DFT results

KRbU2O6 in Fm-3m by PBE0 → average volume per atom 15.9 Å^3/atom
Cs5CuO2Te in P4/mmm by DFT (r2SCAN) → unit cell dimension a 5.973 Å, c 9.538 Å
Y2Fe3Si in P63/mmc, (10-10) surface, 13.2 Å film by HISS (remark: doubtful: the result may have an error that comes from the set-up or the analysis) → largest on-site spin moment 3.019 Bohr magnetons
K2LiGaP2 in Ibam by DFT-PBEsol (remark: doubtful) → directional harmonic mean hole mass ⟨1/mh*⟩⁻¹ 0.816 m₀
Zn2Si2P3Sb in C2 by hybrid DFT (HSE06) → unit cell dimension a 12.07 Å, b lattice parameter 5.546 Å, c 5.601 Å, crystal density 3.978 g cm⁻³, mean nearest-neighbour distance 2.325 Å, interaxial angle β in the conventional cell 116.6 °
MgTiZn2 in Fm-3m, (110) facet, t_film = 4.5 Å by HSE12 (remark: doubtful: it includes the strain energy of another functional's geometry) → surface energy 1.12 J/m2
plumbous oxide in P212121 by DFT (r2SCAN) → formation energy per atom -1.18 eV atom⁻¹ [experiment: PbO (litharge, tetragonal, P4/nmm): formation enthalpy -219.3 kJ/mol, or -1.1364 eV/atom (298 K)]
Cd4ZnSTe4 in Imm2 by DFT-PBEsol → bulk elastic modulus 47 GPa
Zn2PBr in I-42d, Br_{P}^0 center, 32-atom supercell by hybrid DFT (HSE06) → calculated largest gap near EF 2.405 eV, calculated electronic gap between occupied and empty levels 0.000 eV
Ba6Pd2Zn in P-31m, (11-20) facet, t_film = 15.7 Å by hybrid DFT (HSE06) → DOS within ~0.2 eV of EF 0.584 states/eV per atom
Ba3TaSn2O9 in P2/m, neutral O vacancy (site 4 of 4), 30-atom cell, from the pure elements by SevenNet-0 (machine-learned potential) → formation energy E_f 3.14 eV
Nb2TiMoC4 in I-4m2 by PET-MAD-S 1.6 (machine-learned potential) (remark: without LO-TO splitting) → highest-frequency Γ mode without LO–TO splitting 588 cm⁻¹
Hg3S2Te in Cc, (010) facet, t_film = 6.5 Å by DFT (r2SCAN) → surface energy 0.19 J/m2
CsThS2F in P21/m, (100) facet, t_film = 7.9 Å by DFT (r2SCAN) → VBM depth below vacuum 5.36 eV
W3Cr2 in P4/mmm, (101) surface, 11.9 Å film by HSEsol → WF 4.41 eV
AgCu2Al4 in I4mm, (100) facet, t_film = 4.1 Å by PET-MAD-S 1.6 (machine-learned potential) (remark: doubtful: the cell's symmetry or starting geometry may have kept it from a lower structure) → surface energy 1.33 J/m2
ordered Mg0.25Hg0.75Te in Pmn21, V_{Te}^0 center (site 3 of 3), supercell size: 32 atoms, reference: pure elements by DFT (r2SCAN) → formation energy E_f 1.56 eV
Ag4ZnIn2 in C2/m by DFT-PBEsol → lowest ω_opt(Γ) (< 0 if imaginary) 37.76 cm⁻¹
Mg4La2PtAg in Amm2, (110) facet, t_film = 5.8 Å by HSEsol → calculated VBM–CBM gap 0.00 eV
ordered Al0.875In0.125P in P-3m1 by DFT (r2SCAN) → average volume per atom 16.6 Å^3/atom
Ti2WCu4Al in P21/m, (100) facet, t_film = 11.6 Å by DFT (r2SCAN) → surface energy 2.27 J/m2
Pd4NiAl5 in P4/mmm by r²SCAN+rVV10 → formation energy per atom -0.84 eV atom⁻¹
TiWAg3Al3 in Pmmm by rMS-RPBEl → DOS within ~0.4 eV of EF 0.657 states/eV per atom
Ca2MgRh2 in P4/mbm, (100) facet, t_film = 6.9 Å by TM → DOS within ~0.2 eV of EF 0.499 states/eV per atom